formula	case	functional	remark	reaction energy per H of filling the vacancy from H2 gas (negative if favourable) (charge 0 when empty and +1 when filled, Fermi level at the conduction band minimum) [eV]	reaction energy per H of filling the vacancy from H2 gas (negative if favourable) (charge +2 when empty and +1 when filled, Fermi level at the conduction band minimum) [eV]
V_O containing one H in amorphous Al_1Sn_2Zn_4O_x	mean over sites	r2SCAN	a learned potential made the glass; not checked against measurements	-0.52	-0.43